Computed values

Task: estimate the DFT (PBEsol) result for tetragonal GaInNa2S4 (#121).
Answer: electron effective mass 0.23 electron masses

Task: estimate the r2SCAN meta-GGA result for monoclinic Ta2Ca3O8 (#12) (remark: doubtful: two programs disagree under PBEsol).
Answer: electron effective mass 0.51 electron masses

Q: What does r2SCAN meta-GGA give for trigonal Nb3KCs2O9 (#156)?
A: The electron effective mass is 1.68 electron masses.

Q: What does mBJ give for AgHgAsO4 (I-4)?
A: The electron effective mass is 0.55 electron masses.

Task: estimate the r2SCAN meta-GGA result for tetragonal Ca3BaTe4 (#123).
Answer: electron effective mass 0.38 electron masses

Task: estimate the HISS result for tetragonal Ag2MgGeO4 (#82).
Answer: electron effective mass 0.37 electron masses

Task: estimate the r²SCAN-L result for trigonal IrAgK2H6 (#164).
Answer: electron effective mass 0.67 electron masses

Q: What does HSE06 hybrid DFT give for tetragonal In5As4Sb (#119) (remark: doubtful: the gap is so narrow that the bands may be inverted)?
A: The electron effective mass is 0.01 electron masses.

Task: estimate the DFT (PBEsol) result for tetragonal Zn5Se2Te3 (#119).
Answer: electron effective mass 0.09 electron masses

Q: What does r²SCAN+D4 give for monoclinic ZnMgCdSSe2 (#9)?
A: The electron effective mass is 0.18 electron masses.

Task: estimate the rVV10 result for triclinic As2OSeS (#1).
Answer: electron effective mass 0.23 electron masses

Q: What does r2SCAN meta-GGA give for orthorhombic PbNa2Br4 (#65)?
A: The electron effective mass is 0.57 electron masses.

Task: estimate the r2SCAN meta-GGA result for tetragonal TaScO4 (#109).
Answer: electron effective mass 0.95 electron masses

Task: estimate the rSCAN result for rhombohedral RhYH6 (#166).
Answer: electron effective mass 0.53 electron masses

Q: What does DFT (PBEsol) give for rhombohedral SnLa2CaO6 (#146)?
A: The electron effective mass is 0.62 electron masses.

Task: estimate the SCAN result for tetragonal Al4AsSb3 (#115).
Answer: electron effective mass 0.19 electron masses

Task: estimate the HSE06 hybrid DFT result for Sr2ZnI6 (C2/m).
Answer: electron effective mass 0.52 electron masses

Q: What does BEEF-vdW give for monoclinic Sr5Se3STe (#8) (remark: doubtful)?
A: The electron effective mass is 0.42 electron masses.

Q: What does r2SCAN meta-GGA give for SrSn2Te3 (P-3m1)?
A: The electron effective mass is 0.19 electron masses.

Task: estimate the DFT-LDA result for tetragonal K2TeI4 (#139).
Answer: electron effective mass 0.35 electron masses

Task: estimate the r2SCAN meta-GGA result for rhombohedral MgNa2C2O6 (#166).
Answer: electron effective mass 0.88 electron masses

Q: What does r2SCAN meta-GGA give for rhombohedral Zn4PbS2Se3 (#160)?
A: The electron effective mass is 0.99 electron masses.

Task: estimate the r2SCAN meta-GGA result for NaLi2TaSSe3 (Cm).
Answer: electron effective mass 1.51 electron masses

Task: estimate the DFT (PBEsol) result for trigonal CdPb2S2Se (#164).
Answer: electron effective mass 0.25 electron masses